Simulation summary

| Compound | Space group | Functional | Remark | E_mix (ref. Sc₃In₂N₅ and Sc₃Al₂N₅, both I4/mmm) [meV/atom] |
|---|---|---|---|---|
| orthorhombic ordered Sc₀.₆Al₀.₃In₀.₁N | No. 38 | PET-OMat-S (machine-learned potential) | doubtful: the cell and its end members may not have kept one structure | 13.08 |